Formula; Case; Theory; Result
the transition state of the gas-phase reaction CH3CH2SH + Si(NH2)4 → NH3 + Si(NH2)3(SCH2CH3); "singlet path; second reactant: a molecular model of an amino group; surface modeled: silicon nitride"; ωB97X-D3(BJ); "magnitude of the imaginary frequency 139 cm-1; total Hirshfeld charge on the first reactant's atoms -0.31 e"
the transition state of the gas-phase addition MoO2Cl2 + SiH4 → Mo(SiH3O)(OH)Cl2; singlet path; ωB97X-D3(BJ); "magnitude of the imaginary frequency 1392 cm-1; Mo-Si distance (additional bond between the two reactants) 3.34 Å; Mo-Si Mayer bond order (additional bond between the two reactants) 0.26; Mo-H distance (additional bond between the two reactants) 2.38 Å; Mo-H Mayer bond order (additional bond between the two reactants) 0.14; total Hirshfeld charge on the first reactant's atoms -0.05 e"
transition state for the gas-phase silylation reaction AlH(CH3)2 + SiHCl3 → AlH(SiCl3)(CH3) + CH4; reaction path with 2S+1 = 1; ωB97X-D3(BJ); "magnitude of the imaginary frequency 1327 cm-1; Al-H distance (additional bond between the two reactants) 1.67 Å; Al-H Mayer bond order (additional bond between the two reactants) 0.28; total Hirshfeld charge on the first reactant's atoms 0.05 e"
transition state for the gas-phase protolysis reaction TaF5 + HI → TaF4I + HF; reaction path with 2S+1 = 1; ωB97X-D3(BJ); "magnitude of the imaginary frequency 784 cm-1; total Hirshfeld charge on the first reactant's atoms -0.11 e"
the transition state of the gas-phase silylation Co(tmeda)Cl2 + Si2H6 → Co(tmeda)(SiH3)Cl + SiH3Cl; "quartet path; tmeda: tetramethylethylenediamine"; ωB97X-D3(BJ); "magnitude of the imaginary frequency 208 cm-1; Co-Si distance (additional bond between the two reactants) 2.46 Å; Co-Si Mayer bond order (additional bond between the two reactants) 0.39; Co-H distance (additional bond between the two reactants) 1.93 Å; Co-H Mayer bond order (additional bond between the two reactants) 0.19; total Hirshfeld charge on the first reactant's atoms 0.12 e"
transition state for the gas-phase addition reaction MoO2Br2 + HCHO → Mo(HCOO)(OH)Br2; 2-step reaction in the singlet state, step 1; ωB97X-D3(BJ); "magnitude of the imaginary frequency 427 cm-1; Mo-O distance (additional bond between the two reactants) 2.14 Å; Mo-O Mayer bond order (additional bond between the two reactants) 0.54; O-C distance (additional bond between the two reactants) 1.86 Å; O-C Mayer bond order (additional bond between the two reactants) 0.37; total Hirshfeld charge on the first reactant's atoms -0.04 e"
transition state of the gas-phase abstraction Ru(cymene)(chd) + H → Ru(cyclo[C(CH(CH2)(CH3))CHCHC(CH3)CHCH])(chd) + H2; "doublet path; chd: 1,3-cyclohexadiene, cymene: p-cymene"; ωB97X-D3(BJ); "magnitude of the imaginary frequency 1375 cm-1; total Hirshfeld charge on the first reactant's atoms 0.04 e; net spin population on the first reactant's atoms 0.62"
transition state of the gas-phase abstraction Ru(dmpd)2 + OH → Ru(CH3C(CH2)CHC(CH2)CH2)(dmpd) + H2O; "doublet path; dmpd: 2,4-dimethylpentadienyl"; ωB97X-D3(BJ); "magnitude of the imaginary frequency 1374 cm-1; Ru-O distance (additional bond between the two reactants) 2.12 Å; Ru-O Mayer bond order (additional bond between the two reactants) 0.51; total Hirshfeld charge on the first reactant's atoms 0.20 e; net spin population on the first reactant's atoms 0.98"
the transition state of the gas-phase oxygen transfer MoO2F2 + CO → MoOF2 + CO2; triplet path; ωB97X-D3(BJ); "magnitude of the imaginary frequency 373 cm-1; Mo-C distance (additional bond between the two reactants) 2.33 Å; Mo-C Mayer bond order (additional bond between the two reactants) 0.28; total Hirshfeld charge on the first reactant's atoms -0.19 e; net spin population on the first reactant's atoms 1.76"
TS of the ligand exchange Co(CH2CHCH2)(CO)3(g) + AlCl3(g) → CoCl(CO)3(g) + Al(CH2CHCH2)Cl2(g); 2-step reaction in the singlet state, step 1; ωB97X-V; "magnitude of the imaginary frequency 46 cm-1; total Hirshfeld charge on the first reactant's atoms 0.40 e"
gas-phase oxidative-addition TS for RhCl(CO) + SiH2Cl2 → Rh(SiH2Cl)Cl2(CO); triplet pathway; ωB97X-D3(BJ); "magnitude of the imaginary frequency 154 cm-1; total Hirshfeld charge on the first reactant's atoms 0.16 e; net spin population on the first reactant's atoms 1.83"
transition state of the gas-phase oxidative addition Ru(Me-amd)2(CO) + NH3 → RuH(Me-amd)2(NH2)(CO); "singlet path; Me-amd: N,N'-dimethylacetamidinate"; ωB97X-D3(BJ); "magnitude of the imaginary frequency 529 cm-1; total Hirshfeld charge on the first reactant's atoms 0.14 e"
transition state of the gas-phase ligand exchange Mo(CH2CHCH2)Cp(CO)2 + AlH3 → MoHCp(CO)2 + AlH2(CH2CHCH2); 2-step reaction in the singlet state, step 1; ωB97X-D3(BJ); "magnitude of the imaginary frequency 369 cm-1; Mo-Al distance (additional bond between the two reactants) 3.05 Å; Mo-Al Mayer bond order (additional bond between the two reactants) 0.24; total Hirshfeld charge on the first reactant's atoms 0.30 e"
transition state for the gas-phase protolysis reaction NbBr5 + HCl → NbBr4Cl + HBr; reaction path with 2S+1 = 1; ωB97X-D3(BJ); "magnitude of the imaginary frequency 571 cm-1; total Hirshfeld charge on the first reactant's atoms 0.05 e"
the transition state of the gas-phase protolysis NbBr5 + HI → NbBr4I + HBr; singlet path; ωB97X-D3(BJ); "magnitude of the imaginary frequency 546 cm-1; total Hirshfeld charge on the first reactant's atoms -0.01 e"
transition state of the gas-phase reaction MoOF4 + HOSiH2OSiH2OH → Mo(OSiH2OSiH2OH)(OH)F4; "singlet path; path: proton relay through the neighboring OH; second reactant: a molecular model of a pair of neighbouring silanols; surface modeled: silica"; ωB97X-D3(BJ); "magnitude of the imaginary frequency 318 cm-1; total Hirshfeld charge on the first reactant's atoms -0.23 e"